Computed values

Task: estimate the rev-vdW-DF2 result for the band of the antisymmetric stretch of H bonded to Ru and Si (mixed with the symmetric stretch of H bonded to Ru and Si; 2 modes per cell) at the reacting site after the step SiH3(NiPr2) → SiH3* + NiPr2* on clean (0001) surface of ruthenium (computational cell 1.0 nm² in area) (remark: not checked against measurements; the product may have lower forms).
Answer: IR intensity per cell with the field normal to the surface 0.0 km/mol

Task: estimate the PBEsol result for the band of the O-H stretch of weakly hydrogen-bonded OH bonded to Hf and Si (one mode per cell) at the reacting site after the step O-HfCl3* + MeOH → O-HfCl2(OMe)* + HCl (earlier: HfCl4 binds at O-H and loses Cl as HCl) on (101) surface of α-cristobalite SiO2 with 4.9 Q³ silanols/nm² (computational cell 1.6 nm² in area) (remark: not checked against measurements; the product may have lower forms; rough, from few k-points).
Answer: sum of the two in-plane components of the infrared intensity per cell 350 km/mol

Task: estimate the PBEsol result for the band of the antisymmetric deformation of SiH3 bonded to Ge (2 modes per cell) at the reacting site after the step SiH3CH3(g) → SiH3* + CH3* (at the two atoms of one dimer (bare Ge and bare Ge)) on Si(001)-(2×1):H surface (termination intact outside the sites involved) (computational cell 2.4 nm² in area) (remark: not checked against measurements; the product may have lower forms).
Answer: IR intensity per cell with the field normal to the surface 1.2 km/mol

Q: What does r2SCAN+rVV10 give for the band of the rock of CH2 bonded to C and N (mixed with the rock of CH3 bonded to C; the lower in wavenumber of 2 such; 2 modes per cell) at the reacting site before the step O-H* + O-SiH2(NEt2)* → (O)2SiH2* + HNEt2 (earlier: SiH2(NEt2)2 binds at O-H and loses NEt2 as HNEt2) on amorphous InGaZnO4 surface with 6.9 OH groups per nm² (computational cell 1.2 nm² in area) (remark: not checked against measurements; one small patch, and a learned potential made the glass)?
A: The IR intensity per cell with the field normal to the surface is 4.6 km/mol.

Task: estimate the PBEsol result for the band of the bend of OH bonded to two Hf (mixed with the Hf-O stretch of OH bonded to two Hf; the 4th highest in wavenumber of 4 such; one mode per cell) at the reacting site after the step O-H* + HfCl4 → O-HfCl3* + HCl on amorphous HfO2 surface with 6.7 OH groups per nm² (computational cell 1.2 nm² in area) (remark: not checked against measurements; one small patch, and a learned potential made the glass; the product may have lower forms; rough, from few k-points).
Answer: sum of the two in-plane components of the infrared intensity per cell 1.5 km/mol

Task: estimate the PBEsol result for the band of the N-H stretch of weakly hydrogen-bonded NH bonded to two Si (one mode per cell) at the reacting site after the step N-H* + Ru(EtCp)(dmpd) → N-Ru(EtCp)* + Hdmpd (dmpd = 2,4-dimethylpentadienyl) on β-Si3N4(0001) with 6.0 NH2 and 6.0 NH per nm² (1.5 nm² cell) (remark: not checked against measurements; the product may have lower forms; rough, from few k-points).
Answer: sum of the two in-plane components of the infrared intensity per cell 330 km/mol